First-principles data

A defect pair of a substitutional boron impurity at the carbon site and a substitutional boron impurity at the silicon site in zinc blende carborundum (3C polytype, charge +1, spin 1/2, about Cs symmetry, nucleus: C with 4 Si at 1.88 to 1.91 Å, 2.96 Å from the atom with the most spin, mean of 2 alike) was studied in r2SCAN on HSE06 geometries (remark: probably depends on the cell's size), where its Voronoi spin population of the atom equals 0.033 electrons. Within HSE06 on r2SCAN geometries, an O atom (bonded to 1 In and 3 Zn at 1.97 to 2.05 Å) in amorphous In-Zn oxide (In:Zn = 1:2) (defect-free, quenched sample 5) (remark: such values missed their lab check; a learned potential made the glass) is found to have a ¹⁷O NMR quadrupolar coupling parameter C_Q of -3.31 MHz.